Simulation summary

| formula | space group | case | functional | remark | work function Φ [eV] |
|---|---|---|---|---|---|
| (11-20)-oriented trigonal intermetallic Nb4V2Mo3 surface | #164 | slab thickness = 4.5 Å | r²SCAN | - | 4.47 |
| (010)-oriented orthorhombic intermetallic MgPd6Ag5 surface | #65 | slab thickness = 12.0 Å | MS0 | - | 4.68 |
| (101)-oriented tetragonal yttrium palladium arsenide YPdAs2 surface | #129 | slab thickness = 11.1 Å | HSE12s | - | 4.66 |
| (100)-oriented tetragonal magnesium iridium germanide MgIrGe surface | #129 | slab thickness = 8.2 Å | r²SCAN | - | 4.30 |
| (101)-oriented tetragonal rhodium silicide Rh3Si surface | #140 | slab thickness = 10.8 Å | r2SCAN+SOC | - | 4.87 |
| (11-20)-oriented hexagonal calcium lanthanum nickel germanide CaLaNi4Ge2 surface | #187 | slab thickness = 4.1 Å | HSEsol | - | 3.53 |
| (010)-oriented monoclinic Ca2N2S surface | #15 | slab thickness = 7.7 Å | GGA-PBEsol | - | 2.96 |
| (101)-oriented tetragonal intermetallic Ta3WRu2 surface | #123 | slab thickness = 12.0 Å | GAM | - | 4.12 |
| (100)-oriented tetragonal magnesium manganese germanide MgMnGe surface | #129 | slab thickness = 5.7 Å | r²SCAN | doubtful | 4.20 |
| TiTaSb | I4/mmm | (001) surface, 14.3 Å film | r²SCAN | - | 3.53 |
| Pt5Cu7 | C2/m | (010) surface, 12.1 Å film | r²SCAN | - | 4.78 |
| V3W3Cr2 | Immm | (010) surface, 8.5 Å film | HSE | - | 4.89 |
| (11-20)-oriented hexagonal intermetallic Co2AgAl surface | #187 | slab thickness = 4.0 Å | HSE | doubtful: the run may have ended in a false, metastable or unconverged electronic or spin state | 4.23 |
| (100)-oriented orthorhombic iron cobalt silicide Fe2Co5Si surface | #55 | slab thickness = 4.8 Å | r²SCAN | - | 4.35 |
| (010)-oriented monoclinic intermetallic Mg6InGa5 surface | #12 | slab thickness = 12.9 Å | r2SCAN+D3(BJ) | - | 3.83 |
| (010)-oriented monoclinic PtSeTe surface | #11 | slab thickness = 5.9 Å | AM05 | - | 5.11 |